DFT results

the reaction MoOI3* → MoOI2* + I* on Mo(110) precovered with 8.0 O per nm², 1.12 nm² cell | optB88-vdW//rev-vdW-DF2 (remark: the same calculation in rev-vdW-DF2 missed its lab check on clean surfaces' barriers; the barrier may be too high, as the path starts above the reactants' lowest state; the saddle has no imaginary mode on a rigid slab; the layer rearranges into a higher form than its reference, and a lower one may exist) | ΔΔE_TS (covered − clean, each vs. gas phase): 2.78 eV
reaction Ru(dmbd)(CO)3* → Ru(CH3C(CH)C(CH2)CH3)(CO)3* + H* on Ru(0001) precovered with 5.0 O per nm², 1.59 nm² cell, dmbd: 2,3-dimethylbutadiene | rev-vdW-DF2 (remark: this method missed its lab check on clean surfaces' barriers; it binds differently on the clean surface) | ΔΔE_TS (covered − clean, each vs. gas phase): 1.45 eV
the reaction C2H2* → 2 CH* on Rh(111) precovered with 11.9 O per nm², 1.01 nm² cell | r2SCAN+rVV10//rev-vdW-DF2 (remark: the same calculation in rev-vdW-DF2 missed its lab check on clean surfaces' barriers; the layer rearranges into a higher form than its reference, and a lower one may exist; the slab's lower magnetic state isn't used; the clean surface's value is doubtful) | ΔΔE_TS (covered − clean, each vs. gas phase): 1.97 eV
reaction HI* → H* + I* on Al-terminated θ-CuAl2(001) precovered with 13.7 O per nm², cell cross-section 1.46 nm^2 | optB88-vdW//rev-vdW-DF2 (remark: the same calculation in rev-vdW-DF2 missed its lab check on clean surfaces' barriers; the layer has a lower arrangement that the search missed; the barrier may be far too high, as the path may not begin at the reactant's lowest pose; the saddle has no imaginary mode on a rigid slab; the surface itself rearranges; counts from the reactant's rearranged layer; the top may be too high, as its layer is in a higher form than the reactant's; may include a further rebuilding of the surface; the saddle is mainly another motion than the bond's breaking; it binds differently on the clean surface) | ΔΔE_TS (covered − clean, each vs. gas phase): 1.51 eV
reaction SiH3N(CH3)2* → N(CH3)2* + SiH3* on Si-terminated tetragonal MoSi2(112) precovered with 12.1 O per nm², cell cross-section 1.24 nm^2 | optB88-vdW//rev-vdW-DF2 (remark: the same calculation in rev-vdW-DF2 missed its lab check on clean surfaces' barriers; the layer has a lower arrangement that the search missed; the surface itself rearranges; may include a further rebuilding of the surface) | ΔΔE_TS (covered − clean, each vs. gas phase): 0.52 eV
the reaction Ni(acac)* → Ni* + acac* on Al/Ni-terminated NiAl(110) precovered with 12.8 Al per nm², 0.94 nm² cell, acac: acetylacetonate | RPBE//rev-vdW-DF2 (remark: it binds differently on the clean surface) | ΔΔE_TS (covered − clean, each vs. gas phase): -2.12 eV
elementary step *H₂ → 2 *H on Ir(111) in the presence of 1.2 adsorbed EtCp per nm², cell cross-section 1.61 nm^2 | optB88-vdW//rev-vdW-DF2 (remark: the same calculation in rev-vdW-DF2 missed its lab check on clean surfaces' barriers; the saddle is mainly another motion than the bond's breaking; the clean surface's cell may differ in width; the clean surface's value is doubtful) | ΔΔE_TS (covered − clean, each vs. gas phase): 0.04 eV